| Compound | Symmetry | System | Theory | Calculated widest gap near the Fermi level [eV] | Calculated gap between filled and empty levels [eV] |
|---|---|---|---|---|---|
| Sr2CuO2Cl | R-3m | neutral Sr_i defect, 24-atom supercell | N12-SX | 2.665 | 2.665 |